Crystal; Symmetry; Case; Theory; Shortest Si···Si pair distance d_min [angstrom]
orthorhombic GaAl6SiAs8; Pmm2, orthorhombic; long dopant–dopant distance; DFT (PBEsol); 5.615